Calculated properties

* rhombohedral KSeH (space group R3m): HSE06+D3 calculated band-gap energy 3.9 eV
* ZrCu2Cd (space group Fm-3m): r2SCAN meta-GGA calculated band-gap energy 0.0 eV
* orthorhombic Sc₂HfO₅ (space group Pnma): HSE06 hybrid DFT calculated band-gap energy 4.4 eV
* triclinic BaRe₂O₈·H₂O (space group P1̄): r²SCANh calculated band-gap energy 5.5 eV
* monoclinic Bi₃TiNbO₉ (space group P2₁): DD-r²SCANH with spin-orbit coupling calculated band-gap energy 3.9 eV; vs expt.: Bi3TiNbO9 (Cmc21): band gap 3.1 eV (undoped)
* tetragonal LaAgMg₂F₈ (space group I4/mmm): HSE06 hybrid DFT calculated band-gap energy 5.0 eV
* rhombohedral Cu₃TaTeS₃ (space group R3m): HSE06 hybrid DFT calculated band-gap energy 2.4 eV
* orthorhombic Ag₂SnSeS₂ (space group Cmc2₁): HSE06 hybrid DFT calculated band-gap energy 1.1 eV